compound; space group; system; theory; remark; hole capture cross section by direct multiphonon emission at room temperature for the defect in charge state 0 [cm²]
wurtzite GaN; P63mc; Li on Ga's site next to Mg on Ga's site, net spin 2 μB at charge +1 and 1 μB at charge 0; r2SCAN + one-dimensional multiphonon theory with HSE06 coupling; "the same atoms are lower as another defect; the spin is unsure; from an extrapolated curve; other routes probably dominate; such values missed their lab check badly, and real capture can be far faster"; 1.4e-19